Computed values

Compound & Symmetry & Theory & Result \\
\hline
Nb$_{2}$Fe$_{3}$Zn & P6$_{3}$/mmc, hexagonal & r2SCAN + SOC & magnetocrystalline anisotropy energy per unit volume 1.08 MJ/m³; E$_{MAE}$ 0.18 meV per magnetic atom \\
CaEuH$_{2}$Cl$_{2}$ & P4mm, tetragonal & r2SCAN + SOC & magnetocrystalline anisotropy energy per unit volume 0.88 MJ/m³; E$_{MAE}$ 0.58 meV per magnetic atom; magnetocrystalline anisotropy field μ₀H_A 2.9 T; hardness parameter κ 1.36; theoretical (BH)_max 119 kJ/m³ \\
Sc$_{4}$CoCu & P4/mmm, tetragonal & r2SCAN + SOC & magnetocrystalline anisotropy energy per unit volume -0.058 MJ/m³; E$_{MAE}$ -0.043 meV per magnetic atom \\
Co$_{3}$Se$_{8}$ & R-3, rhombohedral & r2SCAN + SOC & magnetocrystalline anisotropy energy per unit volume -0.097 MJ/m³; E$_{MAE}$ -0.040 meV per magnetic atom \\
MgTi$_{2}$CoIr$_{2}$Al$_{2}$ & P-4m2, tetragonal & r2SCAN + SOC & magnetocrystalline anisotropy energy per unit volume -0.41 MJ/m³; E$_{MAE}$ -0.29 meV per magnetic atom \\
Na$_{2}$CaMnF$_{6}$ & R3, rhombohedral & r2SCAN + SOC & magnetocrystalline anisotropy energy per unit volume -0.0029 MJ/m³; E$_{MAE}$ -0.0025 meV per magnetic atom \\
WFeCo$_{2}$ & P4/mmm, tetragonal & r2SCAN + SOC & magnetocrystalline anisotropy energy per unit volume -0.96 MJ/m³; E$_{MAE}$ -0.28 meV per magnetic atom \\
V$_{4}$Fe$_{3}$Ru$_{2}$ & P-3m1, trigonal & r2SCAN + SOC & magnetocrystalline anisotropy energy per unit volume -0.18 MJ/m³; E$_{MAE}$ -0.026 meV per magnetic atom \\
SrFe4Al8 & I4/mmm & r2SCAN + SOC & magnetocrystalline anisotropy energy per unit volume 0.063 MJ/m³; E$_{MAE}$ 0.020 meV per magnetic atom; magnetocrystalline anisotropy field μ₀H_A 0.33 T; hardness parameter κ 0.58; theoretical (BH)_max 47 kJ/m³ \\
FePtP & P4/nmm, tetragonal & r2SCAN + SOC & magnetocrystalline anisotropy energy per unit volume 3.31 MJ/m³; E$_{MAE}$ 0.81 meV per magnetic atom \\
Mn$_{2}$TiGa & P4/mmm, tetragonal & r2SCAN + SOC & magnetocrystalline anisotropy energy per unit volume 0.77 MJ/m³; E$_{MAE}$ 0.13 meV per magnetic atom; magnetocrystalline anisotropy field μ₀H_A 2.6 T; hardness parameter κ 1.30; theoretical (BH)_max 115 kJ/m³ \\
Hf3Fe4P4 & Immm & r2SCAN + SOC & magnetocrystalline anisotropy energy per unit volume 0.51 MJ/m³; E$_{MAE}$ 0.12 meV per magnetic atom; magnetocrystalline anisotropy field μ₀H_A 2.1 T; hardness parameter κ 1.32; theoretical (BH)_max 73 kJ/m³ \\